- TiMnGa4 [P4/mmm], Nb substituting for Ti, 1 in 4: vdW-DF-C09 electronic DOS in a window of about ±0.4 eV centered on the Fermi energy 0.318 states/eV per atom